In2TeN (Ama2) | LDA | volumetric mass density 6.038 g/cm^3 | average distance from each atom to its closest neighbor 2.440 Å | lattice parameter a 6.119 Å | unit-cell parameter b 11.44 Å | c-axis lattice parameter 11.67 Å | avg. NN distance at the N site (2 neighbors) 2.177 Å